Computed values

Within r²SCAN+rVV10, WNb3C4 (space group R-3m, no. 166) is found to have a net magnetic moment μ of 0.00 Bohr magnetons per atom. barium yttrium oxide (space group P2/m, no. 10) was studied in r2SCAN, where its net magnetic moment μ equals 0.00 Bohr magnetons per atom. Sc4Os7Ge6 (space group Im-3m) was studied in r2SCAN, where its net magnetic moment μ equals 0.07 Bohr magnetons per atom. Within r2SCAN, Sc2MnSe2S2 (space group Cm, no. 8) is found to have a net magnetic moment μ of 0.00 Bohr magnetons per atom. Within r²SCAN+rVV10, ZnCsI3 (space group Cmc2_1, no. 36) is found to have a net magnetic moment μ of 0.00 Bohr magnetons per atom. ReV7Ta7BiO40 (space group P1, no. 1) was studied in r²SCANh, where its net magnetic moment μ equals 0.00 Bohr magnetons per atom. Sn4Y (space group I4/m, no. 87) was studied in r2SCAN, where its net magnetic moment μ equals 0.00 Bohr magnetons per atom. Within HSE06, chromium(III) arsenate (space group I4_1md, no. 109) is found to have a net magnetic moment μ of 0.00 Bohr magnetons per atom. LaTi3VN5 (space group Pmmn) was studied in r2SCAN, where its net magnetic moment μ equals 0.00 Bohr magnetons per atom. VSi2O6 (space group C2, no. 5) was studied in r²SCAN+U (remark: the magnetic order is undecided), where its net magnetic moment μ equals 0.11 Bohr magnetons per atom. Within r2SCAN, Co2FeMnSi6 (space group Immm, no. 71) is found to have a net magnetic moment μ of 0.00 Bohr magnetons per atom. Within r2SCAN, Ru3HfC (space group Pm-3m, no. 221) is found to have a net magnetic moment μ of 0.00 Bohr magnetons per atom. BiGa19As20 (space group I-4, no. 82) was studied in r²SCANh, where its net magnetic moment μ equals 0.00 Bohr magnetons per atom. SrAl2O4 (space group P21) was studied in r²SCAN+rVV10, where its net magnetic moment μ equals 0.00 Bohr magnetons per atom. Within r2SCAN, Th2CaSb3 (space group Immm, no. 71) is found to have a net magnetic moment μ of 0.00 Bohr magnetons per atom. Al5LiSb5I (space group Pmn2_1, no. 31) was studied in r²SCAN+rVV10, where its net magnetic moment μ equals 0.00 Bohr magnetons per atom.